Q: What does r²SCAN give for a defect pair of substitutional Ge and Cl at an interstitial site in diamond cubic Si (net spin 0 μB at charge +1 and 1 μB at charge 0) (remark: the pair isn't bound at some charges; depends on the cell's size; such values missed their lab check)?
A: The emission linewidth at 0 K for hole capture by the 0 charge state is 0.06 eV.

Q: What does r²SCAN with a full core hole give for an O atom (neighbours Ga at 1.79 Å (which has 4 O), Zn at 1.91 Å (4 O), Zn at 1.94 Å (4 O)) in non-crystalline In–Ga–Zn oxide with [In]:[Ga]:[Zn] = 1:3:6 (defect-free, quenched sample 6, 1 eV broadening, energy scale calibrated to ZnO's measured peak) (remark: not checked against measurements; a learned potential made the glass)?
A: The O K-edge peak absorption cross section (single peak) is 1.20 Mb.

Q: What does r²SCAN give for Sb-site Ge at the 30° Ga-core Shockley partial in GaSb (F-43m) (Burgers vector 1/6⟨112⟩, line along ⟨110⟩, glide plane (111), core structure: glide set, with its core atoms paired along the line, one defect per 17.3 Å of line) (remark: this method missed its lab check in Si; includes the potential of a charged line, which depends on the cell)?
A: The defect–dislocation interaction energy, attraction counted as positive, Fermi energy 0.09 eV above the valence band edge is -0.04 eV and the defect–dislocation interaction energy, attraction counted as positive, Fermi energy 0.36 eV above the valence band edge is -0.04 eV.

Task: estimate the optB86b-vdW on r²SCAN geometries result for vacancy-mediated vanadium diffusion in RuSi (Pm-3m) (on Ru's site, paired with a vacancy of Ru) (remark: not checked against measurements).
Answer: impurity–vacancy binding energy (positive if attractive) -0.16 eV

Q: What does r²SCAN+rVV10 give for the reaction Si-H + HBr → Si-Br + H2 of one molecule with one Si-H bond in hydrogenated amorphous silicon carbonitride (a-SiCN:H, 21 at.% H, Si46N32C26H28 cell) (at one 1.5 Å bond picked as typical, with the attacked Si bonded to H at 1.50, C at 1.82, C at 1.84 and C at 1.88 Å, and the leaving H to 1 Si) (remark: the glass is a bond-switching model; this glass's gap and easiest reactions may be those of defects)?
A: The ZPVE correction to the reaction energy (free molecule and guest-free glass as reactants, by-product released to the gas phase) is -0.09 eV.

Task: estimate the r²SCAN result for Pca2₁ HfO2 with 6.25% Sc on cation sites, compensated by vacancies on 1.56% of O sites (clamped to the polar phase's (001) plane at +1% biaxial strain, in its own lowest orientation, one quasi-random Hf30Sc2O63 cell) (remark: not checked against measurements).
Answer: energy relative to the polar orthorhombic Pca2_1 film -5.8 meV per formula unit

Q: What does HSE06 ΔSCF on r²SCAN+rVV10 geometries give for a surface Ga atom (bonded to 5 O, and to Br of the adsorbate; 1.7 Å below the adsorbate-free surface's top heavy atom) beside reacted HBr (split into Br (on Ga) and H (on O)) on hydroxylated β-Ga2O3(010) surface with 5.8 terminal and 5.8 bridging OH groups per nm² (coverage 0.73 per nm²) (remark: its lab check passed, but had no case like this; its calibration, in a metal, may not carry over; other products may be lower)?
A: The Ga 2p3/2 binding energy (referenced to the vacuum level of the adsorbate-free surface, calibrated to one measured line) is 1122.66 eV.

Q: What does r²SCAN on r²SCAN+rVV10 geometries give for a surface Cu atom (bonded to H and 8 Cu, and to Si of the adsorbate; 0.1 Å above the adsorbate-free surface's top heavy atom; one of 3 alike) beside reacted trisilylamine (split into H8NSi3 (on Cu) and H (on Cu)) on bare Cu(100) (coverage 0.99 per nm²) (remark: other products may be lower)?
A: The ground-state Bader charge of Cu is 0.07 e, the Q_Bader of Cu (final state, incl. core-hole charge) is 0.56 e and the max–min spread in initial-state Cu 2p3/2 chemical shifts among like atoms is 0.40 eV.